r2SCAN+rVV10 run on Ba₆AgP₂ (space group P3̄1m) finished: saturation magnetization = 0.022 T, degree of spin polarisation at the Fermi energy = -61 %
r2SCAN+U run on CrV₂O₆ (space group C2) finished: saturation magnetization = 0.40 T
r2SCAN+U+rVV10 run on KCaCu₂Cl₆ (space group P1̄) finished: saturation magnetization = 0.043 T, degree of spin polarisation at the Fermi energy = -100 %
r²SCAN run on Ni8Te (space group I4/mmm) finished: saturation magnetization = 0.45 T, degree of spin polarisation at the Fermi energy = -60 %
r²SCAN run on K₂CaCu₃F₁₂ (space group C2/m) finished: saturation magnetization = 0.064 T, degree of spin polarisation at the Fermi energy = 48 %
r2SCAN+rVV10 run on K₂CrNp₂Se₆ (space group C2/m) finished: saturation magnetization = 0.36 T
r2SCAN+U run on TlInNpCl₆ (space group P4₂nm) finished: saturation magnetization = 0.11 T
r2SCAN+U+rVV10 run on Rb3K3CrI8 (space group C2/m) finished: saturation magnetization = 0.067 T
r²SCAN run on CeY₂NpO₈ (space group Pmmm) finished: saturation magnetization = 0.077 T
r2SCAN+U run on Tl2SnVF6 (space group Pmmn) finished: saturation magnetization = 0.19 T
r2SCAN+rVV10 run on FeNbTe₂ (space group Pmna) finished: saturation magnetization = 0.26 T, degree of spin polarisation at the Fermi energy = -16 %
r²SCAN run on HfTiIrCu (space group F4̄3m) finished: saturation magnetization = 0.016 T, degree of spin polarisation at the Fermi energy = -2 %